DFT results

compound & symmetry & case & method & remark & result \\
\hline
Ag2S3 & Fdd2 & (100) surface, 12.0 Å film & DFT (LDA) & - & valence band maximum below the vacuum level 5.6 eV \\
intermetallic Co3RhNi4Cu6 & Pm, monoclinic & - & BEEF-vdW & doubtful: it includes the strain energy of another functional's geometry & heat of formation 0.1 eV atom⁻¹ \\
MgLaAu4Zn2 & R-3m & (10-10) surface, 5.1 Å film & DFT-HSE06 & doubtful: it includes the strain energy of another functional's geometry & specific surface energy 0.9 J/m² \\
HfTi2SnS8 (hafnium titanium tin sulfide) & C2/m, monoclinic & arsenic on the sulfur site (next to 1 Hf and 2 Ti), 1 out of 32 & DFT-HSE06 & - & N(E) within ~0.4 eV of E_F 0.151 states/eV per atom \\
Cs2InCrI5Cl & I4mm, tetragonal & - & MACE-MPA-0 (machine-learned potential) & not the ground state & highest phonon frequency at q = 0 for the cell used in the calculation 248.3 1/cm \\
RbLiRuF6 & P312 & (11-20) surface, 10.6 Å film & DFT-PBEsol & - & specific surface energy 0.7 J/m² \\
W2HfTiSi2Ge6 & C2, monoclinic & - & DFT-r2SCAN & - & Ti–neighbour distance averaged over the 14 closest atoms 2.918 Å; Hf–neighbour distance averaged over the 14 closest atoms 2.944 Å \\
(100) intermetallic Pu2Ni2Sn surface & P4/mbm, tetragonal & 3.5 Å slab & HISS & not the ground state & calculated band-gap energy 0.0 eV \\
intermetallic La4Pt3Au & Pmm2, orthorhombic & neutral gold-on-platinum antisite (site 3 of 3), 32 atoms per supercell, pure elements as reference & MS-PBEl & doubtful: it includes the strain energy of another functional's geometry & formation energy E_f 0.4 eV \\
MnCoPd6 & P4/mmm & - & DFT-r2SCAN & - & N(E) within ~0.4 eV of E_F 0.771 states/eV per atom; electron spin polarization in an energy window around E_F -34.00 %; largest atomic spin magnetic moment 4.228 Bohr magnetons \\
Sn2GeTe2Se2 & C2/m, monoclinic & - & AM05 & - & N(E) within ~0.4 eV of E_F 0.381 states/eV per atom \\
In2Te5 (indium telluride) & C2/m, monoclinic & sheet, 1L & HISS & - & calculated minimum direct energy gap 2.297 eV \\